r2SCAN+rVV10 predicts that amorphous Si0.73B0.27O0.369N0.997 (remark: a learned potential made the glass) has a harmonic heat capacity (500 K) of 1.02 J/(g K) and a harmonic heat capacity (600 K) of 1.10 J/(g K).
r2SCAN+rVV10 gives amorphous Si88H12 at 2.281 g/cm³ (remark: a learned potential made the glass) a harmonic heat capacity (500 K) of 0.880 J/(g K) and a harmonic heat capacity (600 K) of 0.908 J/(g K).
r2SCAN+rVV10 gives amorphous Ge43Sb25Se32 (remark: a learned potential made the glass) a harmonic heat capacity (500 K) of 0.282 J/(g K) and a harmonic heat capacity (600 K) of 0.284 J/(g K).
r2SCAN+rVV10 gives amorphous La0.53Al0.29Sr0.18O1.097N0.209 (remark: a learned potential made the glass) a harmonic heat capacity (500 K) of 0.445 J/(g K) and a harmonic heat capacity (600 K) of 0.457 J/(g K).
r2SCAN+rVV10 gives amorphous 27.1La2O3–25.4Lu2O3–16.9Al2O3–30.5HfO2 (mol%) (remark: a learned potential made the glass) a harmonic heat capacity (500 K) of 0.366 J/(g K) and a harmonic heat capacity (600 K) of 0.377 J/(g K).
r2SCAN+rVV10 gives amorphous Si54Al31P15 oxide (remark: a learned potential made the glass) a harmonic heat capacity (100 K) of 0.266 J/(g K), a harmonic heat capacity (150 K) of 0.419 J/(g K), a harmonic heat capacity (200 K) of 0.548 J/(g K), a harmonic heat capacity (250 K) of 0.656 J/(g K), a harmonic heat capacity (300 K) of 0.746 J/(g K) and a harmonic heat capacity (400 K) of 0.882 J/(g K).
r2SCAN+rVV10 predicts that amorphous 45SnO2–21.7In2O3–19.4Al2O3–14Ga2O3 (mol%) (remark: a learned potential made the glass) has a harmonic heat capacity (100 K) of 0.174 J/(g K), a harmonic heat capacity (150 K) of 0.263 J/(g K), a harmonic heat capacity (200 K) of 0.335 J/(g K), a harmonic heat capacity (250 K) of 0.391 J/(g K), a harmonic heat capacity (300 K) of 0.432 J/(g K) and a harmonic heat capacity (400 K) of 0.487 J/(g K).
r2SCAN+rVV10 predicts that amorphous Si84C16 (mass density 2.512 g cm⁻³) (remark: a learned potential made the glass) has a harmonic heat capacity (100 K) of 0.261 J/(g K), a harmonic heat capacity (150 K) of 0.431 J/(g K), a harmonic heat capacity (200 K) of 0.563 J/(g K), a harmonic heat capacity (250 K) of 0.660 J/(g K), a harmonic heat capacity (300 K) of 0.730 J/(g K) and a harmonic heat capacity (400 K) of 0.818 J/(g K).
r2SCAN+rVV10 predicts that amorphous As39Ge8Te53 (remark: a learned potential made the glass) has a harmonic heat capacity (500 K) of 0.240 J/(g K) and a harmonic heat capacity (600 K) of 0.241 J/(g K).
r2SCAN+rVV10 predicts that amorphous 84.4SnO2–15.6Al2O3 (mol%) (remark: a learned potential made the glass) has a harmonic heat capacity (500 K) of 0.506 J/(g K) and a harmonic heat capacity (600 K) of 0.526 J/(g K).
r2SCAN+rVV10 gives amorphous 92.5SiO2–7.5P2O5 (mol%) (remark: a learned potential made the glass; the cells have voids) a harmonic heat capacity (500 K) of 0.966 J/(g K) and a harmonic heat capacity (600 K) of 1.03 J/(g K).
r2SCAN+rVV10 gives amorphous 90HfO2–5GeO2–5TeO2 (mol%) (remark: a learned potential made the glass) a harmonic heat capacity (100 K) of 0.118 J/(g K), a harmonic heat capacity (150 K) of 0.175 J/(g K), a harmonic heat capacity (200 K) of 0.220 J/(g K), a harmonic heat capacity (250 K) of 0.254 J/(g K), a harmonic heat capacity (300 K) of 0.279 J/(g K) and a harmonic heat capacity (400 K) of 0.311 J/(g K).